compound & system & functional & remark & result \\
\hline
clean (100) surface of TiN & reaction [C9H15N2]* + Ru(tmm)(CO)3 → [C9H15N2]Ru(tmm)(CO)2* + CO (Ru(tmm)(CO)3 = tricarbonyl(trimethylenemethane)ruthenium) at a full inhibitor layer of 1,3-diisopropylimidazol-2-ylidene (bound by IiPr → C9H15N2* + ½ H2; 1.7 per nm²), 1.78 nm² supercell, gas pressure 10 Pa & transition-state theory on optB88-vdW//r2SCAN+rVV10 & not checked against measurements; from a constrained structure, not a true saddle; its electronic state is in doubt; with estimated vibrations & log10 of the rate constant from the adsorbed state in s⁻¹ at 250 °C -31.8 \\
amorphous-like RuO$_2$ layer on Ru(0001) with 3.8 surface OH per nm² (modelling Ru's native oxide) & inhibitor layer of 3-hexyne (bound by hexyne → C6H10*), in-plane cell area 1.57 nm² & rev-vdW-DF2//r2SCAN+rVV10 & r2SCAN+rVV10 missed its lab check on layers' densities and losses; its electronic state is in doubt; one more molecule would fit; one patch of a glass that a learned potential made & saturation coverage, until sites run out or further molecules gain over 0.5 eV less than the first 0.6 molecules per nm² \\
bare W(110) & reaction MoCl5 → MoCl4* + Cl* at a full inhibitor layer of phenylphosphonic acid (bound by PhPO3H2 → PC6H6O3* + ½ H2; 2.0 per nm²), less one molecule per cell,, 1.48 nm² cell, gas at 10 Pa & transition-state theory on rev-vdW-DF2//r2SCAN+rVV10 & not checked against measurements; from a constrained structure, not a true saddle; with estimated vibrations & activation energy for reaction out of the adsorbed state from the Arrhenius equation at 400 °C 0.12 eV; log10 of the rate constant from the adsorbed state in s⁻¹ at 400 °C 12.3; log10 of the forward turnover frequency in s⁻¹ at 400 °C, neglecting the reverse reaction 4.1 \\
bare Ru(0001) & reaction Ru(tmm)(CO)3 → C7H5O3Ru* + H* (by C-H scission; Ru(tmm)(CO)3 = tricarbonyl(trimethylenemethane)ruthenium) at a full inhibitor layer of (3-aminopropyl)triethoxysilane (bound by APTES → SiC9H22NO3* + ½ H2; 1.3 per nm²), 1.57 nm² cell & r2SCAN+rVV10 & - & transition-state C–H distance (reacting atoms) 1.51 Å; transition-state H–Ru distance (reacting atoms) 1.66 Å; transition-state C–Ru distance (reacting atoms) 2.05 Å \\